Calculated properties

| formula | space group | system | functional | remark | density of states within about 0.4 eV of the Fermi level [states/eV per atom] |
|---|---|---|---|---|---|
| Mg2TiIr5B2 | P4/mbm | Zr_{Ti} center, on 1 of 4 sublattice sites | DFT-r2SCAN | doubtful | 0.211 |
| NiAs-type TiSe | P63/mmc | Cu substituting for Ti, 1 in 18 | optB86b-vdW | - | 0.785 |